First-principles data

compound, space group, method, result
In6Sc5La, "Immm, #71", r2SCAN, electric field gradient V_zz at La 2.07 ×10²¹ V/m²; EFG asymmetry (La) 0.48; unsigned quadrupole coupling constant (QCC) of La 10.3 MHz; highest-frequency La NQR line 2.16 MHz
PbZr2C MAX phase, -, r2SCAN, "unscreened free-electron (Drude) plasma energy 4.94 eV; minimum principal-axis bare plasma energy ħω_p,min 2.97 eV; lowest plasmon energy 15.76 eV; solar absorptance α_s (opaque) 45 %; visible transmittance T_vis at a film thickness of 10 nm 24 %; width of the hyperbolic frequency range 0.00 eV"
Pd3Ca2Ge4Si, "P-4m2, #115", r2SCAN, minimum palladium–germanium bond distance d_min 2.46 Å; minimum germanium–silicon bond distance d_min 2.57 Å; minimum calcium–germanium bond distance d_min 3.13 Å
Sn2Cs3Br9, "P-3m1, #164", r²SCAN+rVV10, density of states at the Fermi level with spin-orbit coupling 0.02 per eV per atom
C15H13Br2ClN2O3, "P-1, #2", r²SCAN+rVV10, E(VB) − E(VB−1) 0.03 eV
AlIr3Ti2, "Cmmm, #65", r2SCAN, "L* 74; CIELAB a* (+ red, − green) 0.00; b* coordinate in CIELAB colour space -3; C* (CIELAB color) 3"
Sn2Ni2La3, "Immm, #71", r2SCAN, La 5d PDOS per atom integrated over occupied states 2.1; DOS-weighted average of E − E_F over occupied La 5d states -1.81 eV; La 4f PDOS per atom integrated over occupied states 0.2; DOS-weighted average of E − E_F over occupied La 4f states -1.26 eV; Ni 3d PDOS per atom integrated over occupied states 8.9; DOS-weighted average of E − E_F over occupied Ni 3d states -1.63 eV
CePt2GeSi, P4/nmm, r2SCAN, plasma energy 3.61 eV; square root of the mean-square Fermi velocity 3.86 ×10⁵ m/s; ρλ 16.6 ×10⁻¹⁶ Ω m²; minimum unscreened plasma frequency 2.02 eV; plasma frequency along the direction where it is highest 4.18 eV; resistivity–mean free path product along the best axis 12.8 ×10⁻¹⁶ Ω m²
Ga3Pd2Mg3, "Cmcm, #63", r2SCAN, Pd 4d PDOS per atom integrated over occupied states 9.4; DOS-weighted average of E − E_F over occupied Pd 4d states -3.65 eV; Ga 4s PDOS per atom integrated over occupied states 1.4; DOS-weighted average of E − E_F over occupied Ga 4s states -6.45 eV; Ga 4p PDOS per atom integrated over occupied states 2.7; DOS-weighted average of E − E_F over occupied Ga 4p states -2.90 eV
SnZnLa2O6, "R-3, #148", r2SCAN, V/N 13.0 Å3/atom
BiAuPt, "F-43m, #216", r2SCAN, D(E_F) 0.38 per eV per atom
L10 PtCr, "P4/mmm, #123", r2SCAN, bulk modulus B_0 197 GPa
Li2Ba2PuO6, R-3m, r2SCAN, calculated band gap 0.84 eV
CaP3, "C2/m, #12", r2SCAN, average atomic basin volume of calcium from Bader analysis 13.9 Å³; average atomic basin volume of phosphorus from Bader analysis 22.4 Å³
Rh3Hf2Mg2, "R-3m, #166", r2SCAN, stiffness coefficient c11 214 GPa; stiffness coefficient c12 93.2 GPa; stiffness coefficient c13 73.4 GPa; stiffness coefficient c33 151 GPa; stiffness coefficient c44 40.1 GPa; stiffness coefficient c14 17.2 GPa
Mo2Mg4O9, "C2/c, #15", r²SCAN+U, stiffness coefficient c44 50.3 GPa; stiffness coefficient c55 67.4 GPa; stiffness coefficient c66 83.3 GPa; stiffness coefficient c15 -20.8 GPa; stiffness coefficient c25 12.0 GPa; stiffness coefficient c35 -6.0 GPa